First-principles data

[r²SCAN+rVV10] adsorbate-free Ir(111), surface Ir atom (bonded to 9 Ir, and to Zn of the adsorbate; level with the adsorbate-free surface's top heavy atom; one of 3 alike) beside reacted ZnMe2 (split into CH3Zn (on Ir) and CH3 (on Ir)), coverage 0.98 per nm² (remark: other products may be lower): Ir-Ir bond length (min) = 2.68 Å, largest bond length d(Ir–Ir) = 2.76 Å, substrate–adsorbate bond distance d(Ir–Zn) = 2.65 Å